Computed values

Crystal, Symmetry, Method, Density of states within about 0.2 eV of the Fermi level [states/eV per atom]
tetragonal ZnSnCu2O4, "I4mm, no. 107", DFT (PBE), 0.331